## I4MnNi in No. 166
r2SCAN+U+rVV10 results
effective mass of electrons: 2.50 m₀

## Cl9Cr2KRb3 in No. 164
r2SCAN+U+rVV10 results
effective mass of electrons: 1.60 m₀

## Br8MnTl6 in No. 225
r2SCAN+U+rVV10 results
effective mass of electrons: 0.32 m₀

## Zn2As2O7 in C2/c
DFT (r2SCAN) results
effective mass of electrons: 0.34 m₀

## Mg3Si2O5(OH)4 in P31m
r2SCAN+rVV10 results
effective mass of electrons: 0.52 m₀

## Hg4TeS3 in Pmn21
HSE06 + spin-orbit coupling results
effective mass of electrons: 0.04 m₀

## Br6CdCsY in No. 149
r2SCAN+rVV10 results
effective mass of electrons: 0.78 m₀

## Ba3O9PdSn2 in No. 164
DFT (r2SCAN) results
effective mass of electrons: 0.47 m₀

## CsNpS4Ti in No. 2
r2SCAN+rVV10 results
effective mass of electrons: 4.30 m₀

## AgCuHgS4Si in No. 82
DFT (r2SCAN) results
effective mass of electrons: 0.19 m₀

## Cl4CsMnTl in No. 11
r2SCAN+U+rVV10 results
effective mass of electrons: 0.86 m₀

## C8H20AlNO in No. 2
r2SCAN+rVV10 results
effective mass of electrons: 1.20 m₀

## CrNiO3 in No. 2
r2SCAN+U results
effective mass of electrons: 5.20 m₀

## LaPmRb2Se4 in No. 10
r2SCAN+rVV10 results
effective mass of electrons: 0.62 m₀

## Fe2LaO8Pa in No. 119
r2SCAN+U results
effective mass of electrons: 2.70 m₀

## KNbS6 in No. 9
DFT (r2SCAN) results
effective mass of electrons: 8.20 m₀

## Fr2HgTe2 in No. 12
r2SCAN+rVV10 results
effective mass of electrons: 0.31 m₀

## Br2ClNa3 in No. 71
r2SCAN+rVV10 results
effective mass of electrons: 0.35 m₀

## Fr2S3Zr in No. 63
r2SCAN+rVV10 results
effective mass of electrons: 0.92 m₀

## paratellurite (tellurium(IV) oxide)
DFT (r2SCAN) results
effective mass of electrons: 1.10 m₀

## CuO6SrTe in No. 149
DFT (r2SCAN) results
effective mass of electrons: 7.70 m₀

## SrM in No. 194
r2SCAN+U results
effective mass of electrons: 4.40 m₀

## Ge2Na4S5 in No. 2
DFT (r2SCAN) results
effective mass of electrons: 0.83 m₀

## Al3C3Sc in No. 194
DFT (r2SCAN) results
effective mass of electrons: 0.40 m₀

## alpha-strontium dibromide
r2SCAN+rVV10 results
effective mass of electrons: 0.55 m₀

## Cs2RbK3F6 in C2/m
DFT (r2SCAN) results
effective mass of electrons: 0.49 m₀

## AgCl4CoTl in No. 82
r2SCAN+U+rVV10 results
effective mass of electrons: 24.00 m₀

## C10H5Ag2N3O4 in No. 9
r2SCAN+rVV10 results
effective mass of electrons: 2.80 m₀

## BaHgNiF6 in P-31c
r2SCAN+U results
effective mass of electrons: 0.75 m₀

## As2CdMg2 in No. 156
DFT (r2SCAN) results
effective mass of electrons: 0.21 m₀

## Br6CsIn2La in No. 146
r2SCAN+rVV10 results
effective mass of electrons: 33.00 m₀

## AsO3Sr in No. 8
DFT (r2SCAN) results
effective mass of electrons: 1.40 m₀